Calculated properties

Task: estimate the MACE-MPA-0 (machine-learned potential) result for AgCuZnGeTe4 (I-4) (+0.75% biaxial strain in the (001) plane).
Answer: average volume per atom 30.2 Å³/atom

Task: estimate the HLE17 result for GaAl2B2As5 (R3m) (on the lattice of InAl2B2As5).
Answer: calculated band gap 0.29 eV

Q: What does HSE06 give for YCu<sub>4</sub>Si<sub>2</sub> (I4/mmm)?
A: The D(E) averaged from about 0.2 eV below to about 0.2 eV above E<sub>F</sub> is 0.269 states/eV per atom.

Task: estimate the HISS result for SrAg<sub>2</sub>In (F-43m).
Answer: D(E) averaged from about 0.2 eV below to about 0.2 eV above E<sub>F</sub> 0.527 states/eV per atom, stiffness matrix element C11 40.63 GPa, stiffness matrix element C12 41.45 GPa and stiffness matrix element C44 -18.68 GPa